DFT results

1. Sc3Pd12In (space group P4/mmm), Zn substituting for Pd (site 4 of 5), 8.33% Zn: TM near-Fermi-level density of states (DOS, window half-width ≈ 0.4 eV) 0.418 states/eV per atom
2. tetragonal Ti2V2GeSi (space group P4mm), Mo_V, on 1 of 8 sublattice sites: r2SCAN+SOC near-Fermi-level density of states (DOS, window half-width ≈ 0.4 eV) 0.535 states/eV per atom